First-principles data

| Compound | System | Method | P displacement from the ideal lattice site [angstrom] |
|---|---|---|---|
| ZnSe (zinc selenide) | P substituting for Se, charge -1 | r²SCAN | 0.00 |